Am1 Ce4 N5 (I4/mmm, #139) by r²SCAN -> mean interband ε2 from 800 to 2500 nm 13
Pd2 Ru1 Se2 (Ibam, #72) by r²SCAN -> mean interband ε2 from 800 to 2500 nm 33
Ba1 Ca2 Si2 Zn2 (R-3m, #166) by r²SCAN -> mean interband ε2 from 800 to 2500 nm 12
ScNbPt6 (P4/mmm) by r²SCAN -> mean interband ε2 from 800 to 2500 nm 29